First-principles data

AM05 gives Zn substituting for Pt in WPt2 [Immm] (1 in 18) a DOS near E_F (about ±0.4 eV) of 0.513 states/eV per atom.
r2SCAN-L gives Zr5TaZn4 [No. 123] a DOS near E_F (about ±0.4 eV) of 0.776 states/eV per atom.
hybrid DFT (HSE06) predicts that V6GeSb [No. 200] has a DOS near E_F (about ±0.4 eV) of 0.660 states/eV per atom.
optB88-vdW gives a neutral Se-on-Te antisite (site 2 of 4) in In6GaTe4Se3 [Cm] (42-atom cell) a DOS near E_F (about ±0.4 eV) of 0.392 states/eV per atom.